Calculated properties

2H-MoSe2 (P63/mmc) with Si on 2.08% of the Se sites (6.7×10²⁰ cm⁻³), bulk layered crystal, periodic array of neutral dopants, at the undoped r2SCAN+rVV10 lattice | r2SCAN+rVV10 (remark: not checked against measurements) | mean stress-free linear lattice strain: 0.017 % | Δc/c upon cell relaxation: -0.483 % | strain ⊥ c expected on cell optimisation: 0.268 % | dopant-induced linear strain normalized to dopant density: 0.26 Å³ | calculated energy gap change attributable purely to doping-induced lattice strain: -0.029 eV
α-cristobalite SiO2(101) with 4.9 single silanols per nm², band of the Si-H stretch of SiH2 bonded to N and O (2 modes per cell) at the reacting site after the step O-SiMe3* + SiH2(NEt2)2 → O-SiH2(NEt2)* + SiMe3(NEt2) (earlier: SiMe3(NMe2) binds at O-H and loses NMe2 as HNMe2), 1.6 nm² cell | DFT (PBEsol) (remark: not checked against measurements; the product may have lower forms) | absolute IR intensity A per cell (E-field perpendicular to the surface): 28 km/mol
zinc selenide ZnSe, H in an interstitial position (H<sub>i</sub>), defect charge of -1 | r2SCAN meta-GGA (remark: such values missed their lab check, which had only other elements) | initial-state Zn 2p core-level binding-energy shift relative to the perfect crystal, averaged over 2 atoms 1.8 Å from the defect center: -0.74 eV | initial-state Zn 2p core-level binding-energy shift relative to the perfect crystal, averaged over 2 atoms 2.5 Å from the defect center: -0.46 eV | selenium 3d initial-state core-level shift (CLS) in binding energy with respect to the pristine crystal, for the one atom with the lower value among 2 inequivalent types 2.9 Å from the center of the defect: -0.67 eV | mean Se 3d BE shift vs. defect-free bulk in the initial-state approximation (4 atoms 2.9 Å from the defect centre, higher-valued of 2 groups at this distance): -0.44 eV | Se 3d XPS binding energy shift from the pristine host (initial-state approximation, one atom 3.0 Å away from the defect center): -0.32 eV | Se 3d XPS binding energy shift from the pristine host (initial-state approximation, one atom 4.6 Å away from the defect center): -0.62 eV
bare α-Al2O3(0001), ligand transfer O* + BF3 → O-BF2* + F*, which hands F to a top Al atom (originally bonded to 3 O), 1.37 nm² cell | rev-vdW-DF2//r2SCAN+rVV10 (remark: not checked against measurements) | activation energy from the adsorbed state: 0.03 eV | transition-state energy relative to the separated reactants: -1.52 eV | overall barrier height, max(E<sub>j</sub> − E<sub>i</sub>) for state j after state i: 0.03 eV
the reaction N2H4* → NH2NH* + H* on Rh(211) precovered with 1.7 hfac per nm², 1.78 nm² cell, hfac: hexafluoroacetylacetonate | harmonic transition-state theory on optB88-vdW//rev-vdW-DF2 (remark: the same calculation in rev-vdW-DF2 missed its lab check on clean surfaces' barriers; the layer has a lower arrangement that the search missed; the barrier may be too high, as the path starts above the reactants' lowest state; the layer rearranges into a higher form than its reference, and a lower one may exist; the search may have missed a lower arrangement of the layer; any barrier to entering the layer is left out) | log10 of the reactive sticking coefficient at 300 °C, neglecting site blocking by the layer: 0.0
Sr<sub>5</sub>Ti<sub>4</sub>O<sub>13</sub> (Ruddlesden-Popper), (001) film clamped to the lattice of LaNiO3, space group Ccce, the ideal Ruddlesden-Popper cell's axes a ≤ b, single domain at 0 K and fixed strain | r2SCAN+rVV10 with PBEsol's Born charges and ε∞ (remark: this method missed its lab check) | directionally averaged static relative permittivity ε<sub>r</sub>: 81.4 | total (electronic + ionic) out-of-plane dielectric constant: 78.2 | static dielectric tensor component ε<sub>aa</sub>: 82.9 | static dielectric constant along b: 82.9 | static dielectric constant along c: 78.2
hydrogen adatom on silver (100) | r2SCAN+rVV10 | nearest-neighbour distance to Ag at the saddle point for the most facile hop: 1.80 Å | adatom height at the transition state of the easiest hop, relative to the clean surface's outermost atom: 1.09 Å | atoms-in-molecules (AIM) charge at the saddle point of the minimum-barrier hop: -0.23 e | magnitude of the adatom's Hirshfeld magnetic moment (spin only) at the easiest hop's transition state: 0.00 μB
amorphous In-Ga-Zn oxide (In:Ga:Zn = 1:3:6), O atom (bonded to 2 Ga and 1 Zn; 3.06 Å from the defect) at an O vacancy (charge +2; the missing O was bonded to 1 Ga and 2 Zn; nearest metals Zn at 1.8 Å, Ga at 2.4 Å, Zn at 2.5 Å, Zn at 2.7 Å and Ga at 2.8 Å) | HSE06 on r2SCAN geometries (remark: such values missed their lab check; a learned potential made the glass; includes a lasting rearrangement of the glass) | oxygen-17 quadrupolar coupling C_Q: 4.56 MHz
amorphous oxide of In and Zn in the atomic ratio 1:5, O atom (neighbours Zn at 1.90 Å (which has 4 O), Zn at 1.95 Å (4 O), In at 2.06 Å (5 O); 2.81 Å from the defect) at an O vacancy holding two H (charge 0; as two H on metals; the missing O was bonded to 4 Zn; nearest metals Zn at 1.9 Å, Zn at 1.9 Å, Zn at 2.3 Å, Zn at 2.4 Å and Zn at 3.1 Å) | r2SCAN meta-GGA (remark: such values missed their lab check; a learned potential made the glass) | oxygen-17 quadrupolar coupling C_Q: 2.27 MHz | EFG asymmetry parameter η: 0.77
CoSi (space group P213), randomly placed interstitial C atoms, 3.1 per 100 lattice sites, begun with parallel moments | LDA on PBEsol geometries (remark: the interstitials may not be on their most stable site) | density of states at the Fermi level: 0.28 states/(eV atom)
As_2O≡Ga• centre near the interface of Al<sub>2</sub>O<sub>3</sub> on Ga-terminated GaAs(001), 0.8 Å into the GaAs from interface 1, the upper cation-terminated (001) face of GaAs against Al2O3, total charge 0, reaction: among the atoms of Ga-H + H′2, a step that breaks Al-H and H-H and forms Ga-H and H-H | r2SCAN+rVV10 (remark: one path at one site in one model; the start was held apart, and is no minimum; not checked against measurements) | initial-state energy relative to the isolated neutral passivated site and gas-phase H<sub>2</sub>: 1.57 eV
zinc-blende GaP (space group F-43m), Pd on Ga's site, charge 0, spin 3/2, about Td symmetry, nucleus: Ga with 4 P at 2.36 Å, 7.7 Å from the atom with the most spin, mean of 12 alike | HSE06 hybrid DFT (remark: the ground state is unsure) | integrated spin magnetization in the atom's Voronoi volume: 0.005 electrons | site-projected net spin of p character (PAW sphere): 0.004 electrons | d-orbital spin population in the atom's PAW sphere: 0.001 electrons
amorphous In-Ga-Zn oxide (In:Ga:Zn = 3:2:1), O atom (bonded to 2 Ga and 2 Zn; 3.28 Å from the defect) at interstitial H (charge -1; as H on metal; nearest metals Zn at 1.7 Å, In at 1.8 Å, In at 2.6 Å, In at 3.3 Å and Ga at 3.7 Å) | HSE06 on r2SCAN geometries (remark: such values missed their lab check; a learned potential made the glass; usually not the lowest form at this charge) | oxygen-17 quadrupolar coupling C_Q: 3.83 MHz
Si_Zn-doped MgZnO<sub>2</sub> (Pmc21) at 6.25% site fraction, 1.3×10²¹ Si/cm³, ordered alloy, periodically repeated neutral dopants, lattice constants fixed at the undoped r2SCAN values, no SOC | r2SCAN meta-GGA (remark: the same calculation in HSE06 missed its lab check) | E<sub>F</sub> − E<sub>V</sub>: 4.077 eV | increase in the optical gap ΔE<sub>g</sub>,opt: 1.444 eV | electron effective mass from the plasma frequency: 0.609 m_0 | unscreened free-carrier plasma energy: 2.45 eV
CH<sub>3</sub>C(CH<sub>2</sub>)O(a) → CH<sub>3</sub>C(CH)O(a) + H(a) on the W(110) facet | optB88-vdW//rev-vdW-DF2 (remark: the same calculation in rev-vdW-DF2 missed its lab check) | transition-state energy relative to the adsorbed reactant: 0.45 eV
short-circuited Pt(111)/wurtzite Al<sub>0.67</sub>Sc<sub>0.33</sub>N(0001)/Pt(111) capacitor, 8 cation planes thick, ordered alloy with zigzag chains of the rarer cation, fcc Pt strained to fit the film, abrupt single-domain model, polarized from bottom to top, with one added H atom in the bottom electrode, one per 55 Å², neutral cell | PBEsol with a finer k-mesh on r2SCAN+rVV10 geometries (remark: not checked against measurements) | uncorrected E<sub>form</sub> of the added H (reference H<sub>2</sub>, 0 K): 0.18 eV
amorphous oxide with a metal composition of In:Ga:Zn = 10:1:1, In atom (bonded to 6 O; 3.87 Å from the defect) at an O vacancy with one H 3.6 Å away (charge -1; as H on metal; the missing O was bonded to 3 In and 1 Zn; the metals nearest to the vacant site are In at 1.7 Å, In at 2.0 Å, In at 2.3 Å, In at 3.5 Å and In at 3.9 Å) | r2SCAN meta-GGA (remark: such values missed their lab check, which had only other elements; a learned potential made the glass; it may ionize in a larger cell; metals trap two of the electrons, and in HSE06 such forms are almost never as stable as charge +1) | nuclear quadrupole interaction constant C_Q(¹¹⁵In): -231 MHz | EFG asymmetry parameter η: 0.18
amorphous In2O3, O atom (of a hydroxyl; neighbours In at 2.19 Å (which has 5 O), In at 2.31 Å (6 O), In at 2.47 Å (5 O); H at 0.974 Å; 0.97 Å from the defect) at interstitial H (charge +1; as a hydroxyl; nearest metals In at 2.6 Å, In at 2.7 Å, In at 3.1 Å, In at 3.3 Å and In at 3.4 Å), 1 eV broadening, energy scale calibrated to ZnO's measured peak | r2SCAN with half a core hole (remark: such values missed their lab check; a learned potential made the glass; includes a lasting rearrangement of the glass) | oxygen K-edge XAS onset (0.25 Mb cross-section threshold): 533.23 eV | centroid energy of the O K-edge absorption spectrum between 528 and 548 eV: 539.82 eV | X-ray absorption peak energy E<sub>p</sub> (O K edge, 1st of 4 peaks): 534.8 eV | energy of the 2nd of 4 peaks in the O K-edge XANES: 536.2 eV | position of the 3rd of 4 oxygen K-edge X-ray absorption peaks: 539.5 eV | oxygen K-edge absorption peak energy (4th of 4 peaks): 546.7 eV
β-Si<sub>3</sub>N<sub>4</sub>, Ir in an interstitial position (Ir<sub>i</sub>), charge +2, spin 1/2, about Ci symmetry, nucleus: N with 3 Si at 1.78 to 1.81 Å and 1 Ir at 2.26 Å, 2.26 Å from the atom with the most spin, mean of 2 alike | HSE06 hybrid DFT | nitrogen-14 hyperfine interaction tensor eigenvalue closest to zero: 1.62 MHz | nitrogen-14 hyperfine interaction tensor eigenvalue with the middle absolute value: 1.71 MHz | largest-magnitude principal value of the ¹⁴N hyperfine tensor: 2.68 MHz | core-polarization contribution to the ¹⁴N isotropic hyperfine coupling constant: 0.03 MHz
monoclinic HfO<sub>2</sub>, Si–Si complex (Si<sub>Hf</sub>–Si<sub>Hf</sub>), charge -1, spin 1/2, about C1 symmetry, nucleus: Si with 3 O at 1.67 to 1.70 Å, part of the defect and with the most spin | HSE06 hybrid DFT (remark: this charge is never the stable one; the isotropic part lacks core polarization) | isotropic hyperfine interaction with the ²⁹Si nucleus: -1654 MHz | anisotropic part b of the silicon-29 hyperfine interaction (where A∥ = a + 2b): -59.4 MHz
*Hf(NH)F → *HfNF + *H on the Hf/N-terminated HfN(100) facet | harmonic transition-state theory on optB88-vdW//rev-vdW-DF2 (remark: the same calculation in rev-vdW-DF2 missed its lab check on barriers; the barrier may be too low, as DFT didn't follow the whole path) | lg(k<sub>fwd</sub>/s⁻¹) at 200 °C: 1.1 | lg(k<sub>fwd</sub>/s⁻¹) at 300 °C: 3.1 | lg(k<sub>fwd</sub>/s⁻¹) at 400 °C: 4.6 | log10 k<sub>b</sub> (s⁻¹ per site, unit coverages) at 300 °C: 4.8
one F atom replacing one O atom in a-Ga<sub>2</sub>O<sub>3</sub>, at the position of a host O atom formerly bound to Ga (1.86 Å), Ga (1.89 Å) and Ga (1.96 Å) | DD-PBE0 (remark: a learned potential made the glass; not checked against measurements; one site in one model) | Fermi level, counted upwards from the conduction band minimum, at which the ion takes two electrons and parts into a neutral O vacancy and a distant ion (charge +1): -0.46 eV
F-terminated m-ZrO<sub>2</sub>(-111) (18.0 F nm⁻²), reaction ZrCl2* + 2 F* → Zr vacancy + ZrF2Cl2(g) at a top Zr atom (originally bonded to 6 F; already out on the surface, 6.4 Å from its lattice site), surface: rebuilt, cell area: 1.33 nm² | r2SCAN+rVV10 (remark: not checked against measurements; the surface has many rebuilt forms, and lower ones may exist; the surface is metastable, as it has a lower form) | desorption energy of the volatile etch product: 2.45 eV
aqueous cleavage of the Ge-O bond of Ge(GeH3)3-OH (a cluster model of germanium) by HF2⁻, with 3 extra explicit water molecules and 1 M etchant, via an associative route | PBE0-D3(BJ)/SMD//B3LYP-D4 (remark: this method missed its lab check; no saddle was found, so a constrained structure stands in for it) | ΔG(separated reactants → Ge-O cleavage TS3) at 25 °C: 34.4 kJ/mol